DFT results

formula  system  functional  remark  result
bare Ru(0001)  reaction [C6H5O]* + Ru(tmm)(CO)3 → [C6H5O]Ru(tmm)(CO)2* + CO (Ru(tmm)(CO)3 = tricarbonyl(trimethylenemethane)ruthenium) at a full inhibitor layer of phenol (bound by phenol → C6H5O* + ½ H2; 2.5 per nm²), 1.57 nm² cell, gas at 10 Pa  transition-state theory on r2SCAN+rVV10  not checked against measurements; with estimated vibrations  log10 of the net turnover frequency in s⁻¹ at 150 °C, neglecting competing reactions -15.5; log10 of the net turnover frequency in s⁻¹ at 250 °C, neglecting competing reactions -12.8; log10 of the net turnover frequency in s⁻¹ at 350 °C, neglecting competing reactions -10.9
bare W(110)  reaction C6H18NSi2* → CH2* + C5H16NSi2* at a full inhibitor layer of hexamethyldisilazane (bound by SiMe3(NHSiMe3) → Si2C6H18N* + ½ H2; 2.0 per nm²), 1.48 nm² cell  transition-state theory on rev-vdW-DF2//r2SCAN+rVV10  r2SCAN+rVV10 missed its lab check on layers' densities and losses; faster ways of decomposing weren't searched; some of the layer's molecules broke further as it was packed; the product can fall back, so it assumes a further step that takes 1 s; the products may lie far above their lowest places; with estimated vibrations  log10 of the net turnover frequency in s⁻¹ at 150 °C, neglecting competing reactions 1.5; log10 of the net turnover frequency in s⁻¹ at 250 °C, neglecting competing reactions 1.1; log10 of the net turnover frequency in s⁻¹ at 350 °C, neglecting competing reactions 0.8; log10 of the net turnover frequency in s⁻¹ at 450 °C, neglecting competing reactions 0.5
bare Cu(111)  reaction Ru(tmm)(CO)3 → Ru(tmm)(CO)2* + CO* (Ru(tmm)(CO)3 = tricarbonyl(trimethylenemethane)ruthenium) at a full inhibitor layer of p-toluidine (bound by toluidine → C7H8N* + ½ H2; 4.0 per nm²), 1.48 nm² cell, gas at 10 Pa  transition-state theory on optB88-vdW//r2SCAN+rVV10  not checked against measurements; a surface atom is drawn up, over an unknown barrier; an unconfirmed saddle; the inhibitors move aside, over an unknown barrier; the product can fall back, so it assumes a further step that takes 1 s; with estimated vibrations  log10 of the net turnover frequency in s⁻¹ at 150 °C, neglecting competing reactions -24.2; log10 of the net turnover frequency in s⁻¹ at 250 °C, neglecting competing reactions -22.1; log10 of the net turnover frequency in s⁻¹ at 350 °C, neglecting competing reactions -20.7
TiN (100), bare  reaction MoO2Cl2 → MoO2Cl* + Cl* at a full inhibitor layer of 1,2-ethanedithiol (bound by ethanedithiol → C2H5S2* + ½ H2; 3.4 per nm²), less one molecule per cell,, 1.78 nm² cell, gas at 10 Pa  transition-state theory on optB88-vdW//r2SCAN+rVV10  not checked against measurements; an unconfirmed saddle; other bonds change too; the product can fall back, so it assumes a further step that takes 1 s; the reference layer relaxed to a lower form; with estimated vibrations  log10 of the net turnover frequency in s⁻¹ at 250 °C, neglecting competing reactions 4.2; log10 of the net turnover frequency in s⁻¹ at 400 °C, neglecting competing reactions 3.9; log10 of the net turnover frequency in s⁻¹ at 550 °C, neglecting competing reactions 3.6
methylated amorphous SiO2 (a model of SiOCH), with 2.8 Si-CH3 and 1.4 OH per nm², carrying the product of O-H* + Ru(dmpd)2 → O-Ru(dmpd)* + Hdmpd  reaction Ru(dmpd)* + H2 → RuH* + Hdmpd, 1.45 nm² cell, gas at 10 Pa  transition-state theory on ωB97M-V//r2SCAN+rVV10  not checked against measurements; a spin crossing wasn't calculated; one patch of a glass that a learned potential made; the precursor's own reaction is doubtful; the product can fall back, so it assumes a further step that takes 1 s; the slab may have a lower form  log10 of the net turnover frequency in s⁻¹ at 150 °C, neglecting competing reactions -7.8; log10 of the net turnover frequency in s⁻¹ at 250 °C, neglecting competing reactions -8.5; log10 of the net turnover frequency in s⁻¹ at 350 °C, neglecting competing reactions -8.9; log10 of the net turnover frequency in s⁻¹ at 450 °C, neglecting competing reactions -8.9
amorphous HfO2 with 6.7 OH per nm²  reaction Hf(NEtMe)4 → Hf(NEtMe)3* + NEtMe* (Hf(NEtMe)4 = tetrakis(ethylmethylamido)hafnium), 1.19 nm² cell, gas at 10 Pa  transition-state theory on ωB97M-V//r2SCAN+rVV10  r2SCAN+rVV10 missed its lab check on sticking probabilities; crowded by its periodic images; includes a rearrangement of the surface; one patch of a glass that a learned potential made; the product can fall back, so it assumes a further step that takes 1 s; with estimated vibrations  log10 of the net turnover frequency in s⁻¹ at 150 °C, neglecting competing reactions -14.8; log10 of the net turnover frequency in s⁻¹ at 250 °C, neglecting competing reactions -12.1; log10 of the net turnover frequency in s⁻¹ at 350 °C, neglecting competing reactions -11.4; log10 of the net turnover frequency in s⁻¹ at 450 °C, neglecting competing reactions -12.6
a-Al2O3 (7.2 OH/nm²)  reaction MoCl5 → MoCl5* (between the inhibitors) at a full inhibitor layer of bis(dimethylamino)dimethylsilane (bound by SiMe2(NMe2)2 + H* → SiC4H12N* + C2H7N; 1.8 per nm²), 1.11 nm² cell, gas at 10 Pa  transition-state theory on rev-vdW-DF2//r2SCAN+rVV10  not checked against measurements; from a constrained structure, not a true saddle; one patch of a glass that a learned potential made; the product can fall back, so it assumes a further step that takes 1 s; the slab has a lower form; the top may be a constrained point on the way into the layer; with estimated vibrations  log10 of the net turnover frequency in s⁻¹ at 250 °C, neglecting competing reactions -0.7; log10 of the net turnover frequency in s⁻¹ at 400 °C, neglecting competing reactions -3.8; log10 of the net turnover frequency in s⁻¹ at 550 °C, neglecting competing reactions -5.7
clean Mo(110)  reaction MoCl5 → MoCl4* + Cl* at a full inhibitor layer of benzenethiol (bound by PhSH → C6H5S* + ½ H2; 2.0 per nm²), less one molecule per cell,, 1.54 nm² cell, gas at 10 Pa  transition-state theory on optB88-vdW//r2SCAN+rVV10  not checked against measurements; its electronic state is in doubt; the product can fall back, so it assumes a further step that takes 1 s; with estimated vibrations  log10 of the net turnover frequency in s⁻¹ at 250 °C, neglecting competing reactions 1.0; log10 of the net turnover frequency in s⁻¹ at 400 °C, neglecting competing reactions 0.8; log10 of the net turnover frequency in s⁻¹ at 550 °C, neglecting competing reactions 0.7
amorphous WO3 with 4.1 OH per nm² (a model of tungsten's native oxide), carrying the product of O-H* + Ru(dmbd)(CO)3 → O-Ru(CO)3(dmbd·H)*  reaction Ru(CO)3(dmbd·H)* + H2 → Ru(CO)2(dmbd·H)(H2)* + CO, 1.46 nm² cell, gas at 10 Pa  transition-state theory on r2SCAN+rVV10  not checked against measurements; one patch of a glass that a learned potential made; the ligand could probably leave far faster unaided; the saddle may be that of another motion; with estimated vibrations  log10 of the net turnover frequency in s⁻¹ at 150 °C, neglecting competing reactions -10.1; log10 of the net turnover frequency in s⁻¹ at 250 °C, neglecting competing reactions -7.0; log10 of the net turnover frequency in s⁻¹ at 350 °C, neglecting competing reactions -4.8; log10 of the net turnover frequency in s⁻¹ at 450 °C, neglecting competing reactions -3.3